crystal & symmetry & system & method & remark & result \\
\hline
Cu$_4$YMg & F-43m & - & DFT-HSE06 & - & density of electronic states g(E) within roughly 0.2 eV on either side of the Fermi level 0.339 states/eV per atom \\
Pb4Cd2Se5Te & P-3m1 & +1.5% biaxial strain in the (0001) plane & DFT-r2SCAN & - & ΔE vs. the undeformed cell 3.148 meV atom⁻¹; mean biaxial stress (tension positive) 1.182 GPa \\
Si$_3$Ni$_2$ & I4/mmm & - & PET-OMat-S (machine-learned potential) & - & polycrystalline shear modulus in the Voigt-Reuss-Hill approximation 30.23 GPa; isotropic Young's modulus in the Voigt–Reuss–Hill (VRH) scheme 84.58 GPa; Poisson's ratio (Voigt–Reuss–Hill average) 0.399; longitudinal wave speed c$_L$ in a polycrystal 5.753 km s⁻¹; transverse wave speed c$_T$ in a polycrystalline solid 2.357 km s⁻¹; Debye temperature Θ$_D$ from the average sound velocity 344.0 K \\
SrMgTe2 & R-3m & - & DFT-PBEsol & - & minimum optical phonon frequency ω$_{min}$ at the Γ point (imaginary modes negative) 82.11 cm^-1; average high-frequency dielectric constant 7.428; zero-frequency electronic refractive index (directional average) 2.725; signed birefringence (n$_ε$ − n$_ω$) 0.029 \\
Zn5S4Se & I-4 & - & DFT-PBEsol & without LO-TO splitting & highest-frequency Γ mode without LO–TO splitting 334 cm^-1 \\
BiLi$_2$SbSe$_4$ & P2/m & - & DFT (LDA) & - & computed direct gap E$_g$,dir 0.727 eV \\
Y6Zn2AlIn3 & I4mm & - & DFT-PBEsol & - & density of electronic states g(E) within roughly 0.4 eV on either side of the Fermi level 0.619 states/eV per atom \\
MoBa$_3$O$_6$ & C2/m & +1.5% biaxial strain in the (001) plane & DFT-r2SCAN & - & ΔE vs. the undeformed cell 2.476 meV atom⁻¹; mean biaxial stress (tension positive) 1.541 GPa \\